First-principles data

Task: estimate the LDA result for Zn2SeTe [Pm] (Pm order with 44% unlike pairs) (remark: doubtful: it includes the strain energy of another functional's geometry).
Answer: energy per atom referenced to the Pm-ordered phase with 56% unlike pairs 7.383 meV atom⁻¹